Task: estimate the r2SCAN result for a free-standing 1.11 nm thick (110) film of TaC [Fm-3m] (7 atomic layers, 300 K, current along [1-10]) (remark: not checked against measurements).
Answer: ballistic conductance per unit width G/W 8.91 G₀/nm, ballistic conductance normalised to cross-sectional area 0.625 ×10¹⁵ S/m², ballistic conductance per area normalized to the bulk value 0.582 and σ/σ_bulk (same constant τ) 0.300

Q: What does PBEsol + non-self-consistent spin-orbit coupling on rescaled r2SCAN geometries give for a freestanding 3.11 nm (10-10) film of Re [P63/mmc, #194] (26 atomic layers, both surfaces Re-terminated and cleaved 0.80 Å above the next layer, T = 300 K, transport along [1-210]) (remark: not checked against measurements)?
A: The ballistic conductance per unit width G/W is 33.6 G₀/nm, the ballistic conductance normalised to cross-sectional area is 0.841 ×10¹⁵ S/m², the ballistic conductance per area normalized to the bulk value is 0.865 and the σ/σ_bulk (same constant τ) is 0.695.

Task: estimate the PBEsol on rescaled r2SCAN geometries result for a free-standing 1.24 nm thick (111) film of TiSi2 [Fddd] (with a the shortest axis and c the longest, 20 atomic layers, both faces Si-terminated and cut 0.28 Å above the next Si layer, with 4.4 F atoms/nm² adsorbed in an ordered layer on the top face, 300 K, current along [1-10]) (remark: not checked against measurements).
Answer: ballistic conductance per unit width for a Fermi level shift of -0.2 eV 6.71 G₀/nm, ballistic conductance per unit width for a Fermi level shift of -0.1 eV 6.72 G₀/nm, ballistic conductance per unit width for a Fermi level shift of +0.1 eV 6.21 G₀/nm and ballistic conductance per unit width for a Fermi level shift of +0.2 eV 5.86 G₀/nm

Q: What does RPBE on rescaled r2SCAN geometries give for a freestanding 3.95 nm (110) film of OsSi [Pm-3m, #221] (number of atomic layers: 19, T: 300 K, transport axis: [1-10]) (remark: not checked against measurements)?
A: The ballistic conductance per unit width for a Fermi level shift of -0.2 eV is 23.2 G₀/nm, the ballistic conductance per unit width for a Fermi level shift of -0.1 eV is 21.9 G₀/nm, the ballistic conductance per unit width for a Fermi level shift of +0.1 eV is 19.3 G₀/nm and the ballistic conductance per unit width for a Fermi level shift of +0.2 eV is 20.1 G₀/nm.

Task: estimate the PBEsol + non-self-consistent spin-orbit coupling on rescaled r2SCAN geometries result for a freestanding 0.44 nm (110) film of Al3Ru2 [I4/mmm, #139] (number of atomic layers: 2, T: 300 K, transport axis: [1-1-1]) (remark: not checked against measurements; functionals differ widely on its moments).
Answer: ballistic conductance per unit width for a Fermi level shift of -0.2 eV 4.50 G₀/nm, ballistic conductance per unit width for a Fermi level shift of -0.1 eV 3.83 G₀/nm, ballistic conductance per unit width for a Fermi level shift of +0.1 eV 2.86 G₀/nm and ballistic conductance per unit width for a Fermi level shift of +0.2 eV 3.30 G₀/nm

Q: What does PBEsol on rescaled r2SCAN geometries give for a freestanding 2.99 nm (0001) film of Ru [P63/mmc, #194] (14 atomic layers thick, top surface covered by an ordered hydrogen overlayer at 7.9 atoms nm⁻², T = 300 K, current ∥ [1-100]) (remark: not checked against measurements)?
A: The ballistic conductance per unit width G/W is 54.3 G₀/nm, the ballistic conductance normalised to cross-sectional area is 1.42 ×10¹⁵ S/m², the ballistic conductance per area normalized to the bulk value is 1.00, the σ/σ_bulk (same constant τ) is 0.837 and the ballistic conductance normalized to the clean-film value in the same crystallographic direction is 0.958.

Q: What does PBEsol + non-self-consistent spin-orbit coupling on rescaled r2SCAN geometries give for a free-standing 0.42 nm thick (11-20) film of Pd2Al3 [P-3m1] (2 atomic layers, 300 K, current along [1-100]) (remark: not checked against measurements)?
A: The ballistic conductance per unit width G/W is 5.19 G₀/nm, the ballistic conductance normalised to cross-sectional area is 0.956 ×10¹⁵ S/m², the ballistic conductance per area normalized to the bulk value is 1.69 and the σ/σ_bulk (same constant τ) is 1.05.

Task: estimate the PBEsol + non-self-consistent spin-orbit coupling on rescaled r2SCAN geometries result for a freestanding 0.36 nm (101) film of Al3Os2 [I4/mmm, #139] (atomic layers: 6, termination: Al on both faces, as-cut spacing to next Al layer: 0.59 Å, temperature: 300 K, transport direction: [010]) (remark: not checked against measurements).
Answer: ballistic conductance per unit width G/W 2.67 G₀/nm, ballistic conductance normalised to cross-sectional area 0.568 ×10¹⁵ S/m², ballistic conductance per area normalized to the bulk value 1.00 and σ/σ_bulk (same constant τ) 0.651

Task: estimate the r2SCAN result for a freestanding 1.76 nm (100) film of TaN [Fm-3m, #225] (number of atomic layers: 8, T: 300 K, transport axis: [001]) (remark: not checked against measurements).
Answer: ballistic conductance per unit width G/W 22.4 G₀/nm, ballistic conductance normalised to cross-sectional area 0.985 ×10¹⁵ S/m², ballistic conductance per area normalized to the bulk value 0.663 and σ/σ_bulk (same constant τ) 0.520

Task: estimate the r2SCAN result for a free-standing 1.09 nm thick (0001) film of TaSi2 [P6222] (5 atomic layers, 300 K, current along [10-10]) (remark: not checked against measurements).
Answer: ballistic conductance per unit width G/W 8.17 G₀/nm, ballistic conductance normalised to cross-sectional area 0.579 ×10¹⁵ S/m², ballistic conductance per area normalized to the bulk value 1.63 and σ/σ_bulk (same constant τ) 1.21

Q: What does RPBE on rescaled r2SCAN geometries give for a freestanding 1.11 nm (10-10) film of Al3Ni2 [P-3m1, #164] (conduction along [0001] at 300 K, 10 layers of atoms, each face ending in aluminum) (remark: not checked against measurements)?
A: The ballistic conductance per unit width for a Fermi level shift of -0.2 eV is 4.89 G₀/nm, the ballistic conductance per unit width for a Fermi level shift of -0.1 eV is 4.36 G₀/nm, the ballistic conductance per unit width for a Fermi level shift of +0.1 eV is 5.39 G₀/nm and the ballistic conductance per unit width for a Fermi level shift of +0.2 eV is 5.94 G₀/nm.

Q: What does r2SCAN give for a freestanding 1.62 nm (10-10) film of NbSi2 [P6222, #180] (atomic layers: 23, termination: Si on both faces, as-cut spacing to next Si layer: 0.66 Å, temperature: 300 K, transport direction: [0001]) (remark: not checked against measurements)?
A: The ballistic conductance per unit width for a Fermi level shift of -0.2 eV is 4.57 G₀/nm, the ballistic conductance per unit width for a Fermi level shift of -0.1 eV is 4.53 G₀/nm, the ballistic conductance per unit width for a Fermi level shift of +0.1 eV is 5.19 G₀/nm and the ballistic conductance per unit width for a Fermi level shift of +0.2 eV is 4.10 G₀/nm.

Q: What does r2SCAN give for a freestanding 1.13 nm (110) film of ZrN [Fm-3m, #225] (number of atomic layers: 7, T: 300 K, transport axis: [001]) (remark: not checked against measurements; magnetic here, unlike the bulk, perhaps spuriously)?
A: The ballistic conductance per unit width for a Fermi level shift of -0.2 eV is 10.0 G₀/nm, the ballistic conductance per unit width for a Fermi level shift of -0.1 eV is 11.0 G₀/nm, the ballistic conductance per unit width for a Fermi level shift of +0.1 eV is 12.4 G₀/nm and the ballistic conductance per unit width for a Fermi level shift of +0.2 eV is 13.1 G₀/nm.

Q: What does PBEsol on rescaled r2SCAN geometries give for a freestanding 2.93 nm (100) film of HfN [Fm-3m, #225] (number of atomic layers: 13, T: 300 K, transport axis: [011]) (remark: not checked against measurements)?
A: The ballistic conductance per unit width for a Fermi level shift of -0.2 eV is 36.7 G₀/nm, the ballistic conductance per unit width for a Fermi level shift of -0.1 eV is 38.4 G₀/nm, the ballistic conductance per unit width for a Fermi level shift of +0.1 eV is 39.6 G₀/nm and the ballistic conductance per unit width for a Fermi level shift of +0.2 eV is 40.6 G₀/nm.

Task: estimate the PBEsol on rescaled r2SCAN geometries result for a freestanding 0.68 nm (112) film of NbAs [I41md, #109] (6-atomic-layer slab with inequivalent surfaces, ordered N overlayer adsorbed on the Nb-terminated top at a coverage of 3.2 atoms nm⁻², current in the [11-1] direction at 300 K) (remark: not checked against measurements; functionals differ widely on its moments).
Answer: ballistic conductance per unit width for a Fermi level shift of -0.2 eV 1.26 G₀/nm, ballistic conductance per unit width for a Fermi level shift of -0.1 eV 1.41 G₀/nm, ballistic conductance per unit width for a Fermi level shift of +0.1 eV 2.68 G₀/nm and ballistic conductance per unit width for a Fermi level shift of +0.2 eV 2.68 G₀/nm

Task: estimate the RPBE on rescaled r2SCAN geometries result for a free-standing 0.42 nm thick (100) film of Cu3Al [Pmmn] (with the a axis shorter than b, 2 atomic layers, 300 K, current along [001]) (remark: not checked against measurements).
Answer: ballistic conductance per unit width G/W 6.03 G₀/nm, ballistic conductance normalised to cross-sectional area 1.09 ×10¹⁵ S/m², ballistic conductance per area normalized to the bulk value 1.16 and σ/σ_bulk (same constant τ) 1.11